formula; case; functional; remark; result
bare amorphous HfO2; reaction Mo(PhEt)2 → Mo(PhEt)* + PhEt (Mo(PhEt)2 = bis(ethylbenzene)molybdenum), 1.19 nm² cell, gas at 10 Pa; transition-state theory on HSE06-D3(BJ)//r2SCAN+rVV10; "r2SCAN+rVV10 missed its lab check on sticking probabilities; a higher saddle may lie on the way; a lower path may exist; an unconfirmed saddle; an upper limit; crowded by its periodic images; its electronic state is in doubt; one patch of a glass that a learned potential made"; "log10 of the net rate per site in s⁻¹ at 150 °C, ignoring competing reactions -10.6; log10 of the net rate per site in s⁻¹ at 250 °C, ignoring competing reactions -6.2; log10 of the net rate per site in s⁻¹ at 350 °C, ignoring competing reactions -3.7; log10 of the net rate per site in s⁻¹ at 450 °C, ignoring competing reactions -3.4"
TiN(111), with a full layer of O in the places of the next N, and H on one O in three; reaction O-H* + Ru(acac)2(CO)2 → O-Ru(acac)(CO)2* + Hacac (Ru(acac)2(CO)2 = bis(acetylacetonato)dicarbonylruthenium), 1.62 nm² cell, gas at 10 Pa; transition-state theory on optB88-vdW//r2SCAN+rVV10; "r2SCAN+rVV10 missed its lab check on sticking probabilities; from a constrained structure, not a true saddle; its electronic state is in doubt; with estimated vibrations"; "Arrhenius activation energy Ea with the adsorbed state as initial state, T = 250 °C 0.84 eV; common logarithm of the forward reaction rate coefficient (per second, from the adsorbed state) at 250 °C 3.0; log10 γ (γ = reaction probability per collision) at 250 °C -7.4"